Computed values

We ran DFT-PBEsol on rhombohedral Cd₅Se₄Te (space group No. 160) (+1% (112̄0) biaxial strain) and found that its E(ε) − E(0) is 1.136 meV/atom and its mean in-plane stress σ_∥ (positive = tensile) is 0.737 GPa.

We ran PET-OMAD-S (machine-learned potential) on tetragonal BaSr₃Zr₄O₁₂ (space group No. 111) (-0.5% (001) biaxial strain) and found that its E(ε) − E(0) is 0.605 meV/atom and its mean in-plane stress σ_∥ (positive = tensile) is -1.395 GPa.

We ran SevenNet-0 (machine-learned potential) on orthorhombic-II HfO₂ (+3% (001) biaxial strain) and found that its E(ε) − E(0) is 19.11 meV/atom and its mean in-plane stress σ_∥ (positive = tensile) is 9.585 GPa.

We ran PET-OMat-S (machine-learned potential) on cubic RhCo₇ (space group No. 225) (+4.5% (001) biaxial strain) and found that its E(ε) − E(0) is 24.83 meV/atom and its mean in-plane stress σ_∥ (positive = tensile) is 7.069 GPa.

When Ba2Pt3CuSn4 (space group P-4m2) (+4.5% uniaxial strain along [001]) is calculated with PET-OMAD-S (machine-learned potential), the E(ε) − E(0) is 7.977 meV/atom and the longitudinal stress in uniaxial tension (+) or compression (−) is 2.499 GPa.

When β-BeO ([100] axis strained uniaxially by -2%) is calculated with Tersoff (force field) (remark: doubtful: the cell isn't fully relaxed), the E(ε) − E(0) is 3.719 meV/atom and the longitudinal stress in uniaxial tension (+) or compression (−) is -7.100 GPa.

We ran EAM (force field) on hexagonal Ti₅Ta (space group No. 189) ([0001] axis strained uniaxially by -2.4%) and found that its E(ε) − E(0) is 5.759 meV/atom and its longitudinal stress in uniaxial tension (+) or compression (−) is -4.239 GPa.

When Hf3Ga2 (space group P4/mbm) (+3% biaxial strain in the (001) plane) is calculated with r²SCAN+SOC (remark: doubtful), the E(ε) − E(0) is 7.047 meV/atom.

We ran PET-OMat-S (machine-learned potential) on α-YC₂ ([110] axis strained uniaxially by +1%) and found that its E(ε) − E(0) is 0.752 meV/atom and its longitudinal stress in uniaxial tension (+) or compression (−) is 1.707 GPa.

We ran MS-PBEl on Sr6Pt2Au (space group P-31m) (+2.4% biaxial strain in the (0001) plane) and found that its E(ε) − E(0) is 5.836 meV/atom and its mean in-plane stress σ_∥ (positive = tensile) is 0.960 GPa.

We ran Stillinger-Weber (force field) on Cd5Zn2Se3Te4 (space group R3m) (+2.25% shear strain between [1-100] and [11-20]) and found that its E(ε) − E(0) is 1.170 meV/atom and its shear stress is 0.566 GPa.

When NiVO4 (space group Imma) (+1.2% biaxial strain in the (001) plane) is calculated with CHGNet 0.3.0 (machine-learned potential), the E(ε) − E(0) is 1.965 meV/atom and the mean in-plane stress σ_∥ (positive = tensile) is 2.315 GPa.